First-principles data

At the ωB97M-V/SMD//B3LYP-D4 level, F⁻/NH4⁺ attack on the Si–O bond of Si(NH2)3–OSiH3 (SiON cluster model) in water (3 more waters included explicitly, 1 mol dm⁻³ etchant with its components already associated, proceeds associatively) (remark: this method missed its lab check; probably overstates the barrier, as another protonated group would leave first) shows a Gibbs free energy barrier at 25 °C (largest rise from the reactants or any preceding minimum, including off-path minima) of 69.6 kJ/mol and a log10 of the per-bond transition state theory rate in s⁻¹ at 25 °C with 1 M preformed etchant complex of 0.6. According to PBE0-D3(BJ)/SMD//B3LYP-D4, the NH3-assisted Si(NH2)2(OH)-NH2 + H2O reaction (aqueous Si–N cleavage, silicon nitride cluster model) (with 3 extra explicit water molecules and 1 M etchant, via an associative route other than the lowest route identified) (remark: this method missed its lab check; ωB97M-V's Si-N barriers are far below those from measured etch rates) has a free energy of activation ΔG_act (25 °C, max. rise from reactants or any prior minimum) of 57.2 kJ/mol. According to DLPNO-CCSD(T)/CBS//B3LYP-D4 plus ωB97M-V/SMD solvation, aqueous Si-O scission with F⁻ as the etching species (SiF3-OSiH3 cluster for SiO2) (cluster-continuum, 1 added explicit waters, etchant at 1 M, addition–elimination via an adduct) (remark: this method missed its lab check; with so few waters the barrier may be far off) has a Gibbs free energy barrier at 25 °C (largest rise from the reactants or any preceding minimum, including off-path minima) of 84.4 kJ/mol and a log10 of the pseudo-first-order Eyring rate constant per bond in s⁻¹ at 25 °C and 1 mol/L etchant of -2.0. At the r²SCAN-D4/SMD//B3LYP-D4 level, Si–O bond cleavage in Si(OSiH3)(OH)2-OSiH3 (a cluster model of SiO2) by H3PO4 in aqueous solution (6 added explicit waters, c(etchant) = 1 mol/L, along the associative path) (remark: this method missed its lab check) shows a free energy of activation ΔG_act (25 °C, max. rise from reactants or any prior minimum) of 66.3 kJ/mol and a log10 of the pseudo-first-order Eyring rate constant per bond in s⁻¹ at 25 °C and 1 mol/L etchant of 1.2. According to LC-ωPBE-D3(BJ)/SMD//B3LYP-D4, the aqueous cleavage of the Ge-Ge bond of GeH-Ge at a corner of a ten-atom cage cut from germanium and capped with H, as on a (111) face (a cluster model of germanium) by water (direct mechanism in pure water, no adduct, 3 extra explicit H2O) (remark: this method missed its lab check; rough, as its top isn't a saddle; ωB97M-V's barriers for Ge and SiGe are far above those from measured etch rates) has a free energy of activation ΔG_act (25 °C, max. rise from reactants or any prior minimum) of 185.9 kJ/mol and a log10 of the per-bond transition state theory rate in s⁻¹ at 25 °C in pure H2O of -19.8. According to ωB97M-V/SMD//B3LYP-D4, Ta–O bond cleavage in TaO(OH)2-OTaO(OH)2 (a cluster model of Ta2O5) by NH3 in aqueous solution (with 3 more explicit water molecules and 1 mol dm⁻³ etchant, entering group attaches to the metal first, not the most favourable route found) (remark: this method missed its lab check; the metal has fewer neighbors than in many solids, so may react far more easily than its film; the metal may hold too few waters; ωB97M-V's barriers on metals are below measured ones; forms with a further bridge, which can be much lower, were left out) has a free energy of activation ΔG_act (25 °C, max. rise from reactants or any prior minimum) of 75.0 kJ/mol. According to LC-ωPBE-D3(BJ)/SMD//B3LYP-D4, Sn–O bond cleavage in SnF3-OSn(OH)3 (a cluster model of SnO2) by H3PO4 in aqueous solution (with 3 more explicit water molecules and 1 mol dm⁻³ etchant, entering group attaches to the metal first, not the most favourable route found) (remark: this method missed its lab check; rough, as a constrained structure stands in for a saddle; the metal has fewer neighbors than in many solids, so may react far more easily than its film; the metal may hold too few waters; ωB97M-V's barriers on metals are below measured ones; forms with a further bridge, which can be much lower, were left out) has a free energy of activation ΔG_act (25 °C, max. rise from reactants or any prior minimum) of 71.1 kJ/mol. According to r²SCAN-D4/SMD//B3LYP-D4, the aqueous cleavage of the Si-Si bond of SiH-Si at a corner of a ten-atom cage cut from silicon and capped with H, as on a (111) face (a cluster model of silicon) by F⁻ with NH4⁺ (3 extra explicit H2O, [preassociated etchant] = 1 M, direct route, no adduct) (remark: this method missed its lab check; rough, as its top isn't a saddle; B3LYP-D4 and ωB97M-V disagree, so the saddle may be misplaced) has a free energy of activation ΔG_act (25 °C, max. rise from reactants or any prior minimum) of 120.4 kJ/mol and a log10 of the per-bond transition state theory rate in s⁻¹ at 25 °C with 1 M preformed etchant complex of -8.3. According to ωB97M-V/SMD//B3LYP-D4, acid hydrolysis by H3O⁺ of the Si–H bond of the silicon model cluster Si(SiH3)2(OH)–H in water (with 3 extra water molecules treated explicitly, 1 mol L⁻¹ etchant, direct pathway involving no adduct) (remark: this method missed its lab check; probably too high, as the hydronium must stay beside the bond) has a free energy of activation ΔG_act (25 °C, max. rise from reactants or any prior minimum) of 115.4 kJ/mol, a log10 of the pseudo-first-order Eyring rate constant per bond in s⁻¹ at 25 °C and 1 mol/L etchant of -7.4 and a base-10 logarithm of the second-order rate constant per bond in L/(mol·s) from the Eyring equation at 25 °C and infinite dilution of -7.4. At the LC-ωPBE-D3(BJ)/SMD//B3LYP-D4 level, the Si-Ge bond-breaking step in wet etching of SiGe (modeled by the Si(OH)2F-GeH3 cluster) by liquid water (3 additional explicit water molecules, pure water, associative mechanism) (remark: this method missed its lab check; ωB97M-V's barriers for Ge and SiGe are far above those from measured etch rates) shows a free energy of activation ΔG_act (25 °C, max. rise from reactants or any prior minimum) of 86.5 kJ/mol and a log10 of the per-bond transition state theory rate in s⁻¹ at 25 °C in pure H2O of -2.4. At the LC-ωPBE-D3(BJ)/SMD//B3LYP-D4 level, HO2⁻ cleavage of the Si–N bond in Si(NH2)(OH)2–NH2 (Si3N4 cluster model) in aqueous solution, without O–O bond scission (with 3 extra explicit water molecules and 1 M etchant, via an associative route other than the lowest route identified) (remark: this method missed its lab check; ωB97M-V's Si-N barriers are far below those from measured etch rates) shows a free energy of activation ΔG_act (25 °C, max. rise from reactants or any prior minimum) of 41.0 kJ/mol. At the PBE0-D3(BJ)/SMD//B3LYP-D4 level, aqueous Si-N scission with F⁻ as the etching species (SiF3-NHSi(CH3)3 cluster for SiCN) (3 added explicit waters, c(etchant) = 1 mol/L, along the associative path) (remark: this method missed its lab check; ωB97M-V's Si-N barriers are far below those from measured etch rates) shows a free energy of activation ΔG_act (25 °C, max. rise from reactants or any prior minimum) of 43.5 kJ/mol and a log10 of the pseudo-first-order Eyring rate constant per bond in s⁻¹ at 25 °C and 1 mol/L etchant of 5.2.